First-principles data

SG4 predicts that tetragonal CaY2SbN [P4/mmm] has an average volume per atom of 21 A^3/atom. PBEsol predicts that pyrite-type PtN2 (+0.8% biaxial strain in the (001) plane) has a static dielectric constant κ of 20. MGGAC predicts that monoclinic ordered In0.25Al0.75N [Pm] (+2% biaxial strain in the (010) plane) has a calculated minimum direct energy gap of 2.567 eV. r2SCAN+rVV10 predicts that trigonal Pt2ZrS4Te2 [P3m1] (on the lattice of Hf2ZrS4Te2) (remark: without LO-TO splitting) has a highest Γ-point phonon frequency of 321 1/cm. r2SCAN gives Rh3NiGa2 [P-3m1] (+0.75% shear strain between [0001] and [11-20]) (remark: doubtful: two programs disagree under PBEsol) a total magnetic moment per atom of 0.3 Bohr magnetons per atom. r2SCAN gives InAl3Sb2As2 [Cm] (+0.8% biaxial strain in the (010) plane) a longest center-to-vertex distance in the Sb coordination polyhedron of 2.759 Å and a strain along the (010) plane normal of -0.472 %. WC predicts that cubic YLaPdCu [F-43m] has a mean density of states in a window of roughly ±0.2 eV centred on EF of 0.777 states/eV per atom and an avg. Fermi velocity vF of 4.283 10⁵ m/s. PET-MAD-S 1.6 (machine-learned potential) predicts that GaIn4As5 [Cm] has a θD from the mean sound velocity of 247.2 K. HSE06+D3(BJ) predicts that triclinic Ag2BrICl2 [P1] has a mean density of states in a window of roughly ±0.4 eV centred on EF of 0.300 states/eV per atom. PET-OMat-S (machine-learned potential) predicts that tetragonal ZrNbZn6 [P4/mmm] has a G_Hill of 53.92 GPa, a Hill-averaged Young's modulus of 137.3 GPa, a single-crystal elastic constant C11 of 142.1 GPa, a single-crystal elastic constant C12 of 79.51 GPa, a single-crystal elastic constant C13 of 79.20 GPa and a single-crystal elastic constant C33 of 147.0 GPa. r2SCAN gives hexagonal YO [P63/mmc] a phonon contribution to the basal-plane electrical resistivity at 300 K of 68.28 micro-ohm cm, a c-axis resistivity due to electron-phonon scattering at 300 K of 17.60 micro-ohm cm, an electron-phonon coupling strength λ of 0.545 and an average distance an electron travels between collisions at 300 K of 4.570 nm. PBEsol gives In2Sn2BiSb [P-4m2] a mean density of states in a window of roughly ±0.4 eV centred on EF of 0.466 states/eV per atom. PET-OMAD-S (machine-learned potential) gives ZrSiC2 [Cm] (remark: without LO-TO splitting) a highest Γ-point phonon frequency of 851 1/cm. r2SCAN predicts that monoclinic K2PdS3 [C2/m] (remark: doubtful) has a directional harmonic mean hole mass ⟨1/mh*⟩⁻¹ of 1.383 m₀. PET-OMAD-S+D3(BJ) (machine-learned potential) predicts that In2AlGaSe4 [Cm] (remark: doubtful: it relaxed to a cell whose proportions differ from the given one's by over 8%) has an average volume per atom of 24 A^3/atom. SevenNet-0+D3(BJ) (machine-learned potential) gives zircon-type LuVO4 a minimum optical phonon frequency ω_min at the Γ point (imaginary modes negative) of 87.74 1/cm.